Calculated properties

With r²SCAN, we obtain for MgHg3Se2Te2 in Pmm2 a lattice parameter along the a axis of 4.512 angstrom, a cell parameter along the b axis of 4.519 angstrom and a c-axis lattice parameter of 12.46 angstrom.
With GGA-PBEsol, we obtain for the (010) surface of Hf4NbC2N3 in Cm (6.8 Å film) an electron work function of 2.73 eV.
Calculations on the (10-11) surface of Ir-Ni compound Ir4Ni in R-3m (9.3 Å film) with SCAN+rVV10 yield an electron work function of 5.41 eV.
With GGA-PBEsol, we obtain for the neutral fluorine self-interstitial (F_{i}) in ordered Rb0.8K0.2F in Immm (30-atom cell) a total magnetic moment per cell of 1 μB and a largest local magnetic moment (spin contribution) of 0.471 μB.
Calculations on AuGeP2 in I-42d with GGA-PBEsol yield a formation enthalpy of -0.01 eV atom⁻¹.
With HISS, we obtain for the (100) surface of Au-In compound AuIn8 in I4/mmm (4.9 Å film) a computed band gap Eg of 0.00 eV.
With HSE, we obtain for substitutional germanium on the aluminum site (Ge_{Al}) (14-fold site) in V-Al compound V2Al3 in C2/m (5.56% Ge) (remark: doubtful: the average over energy may be far from the value at the Fermi level itself, and can even change the other way) a mean density of states in a window of roughly ±0.4 eV centred on EF of 0.235 states/eV per atom.
Calculations on the (100) surface of tungsten titanium molybdenum carbide (WTi3Mo2C6) in C2/m (13.7 Å film) with HSE (remark: doubtful: it includes the strain energy of another functional's geometry) yield a surface formation energy of 3.26 J/m2.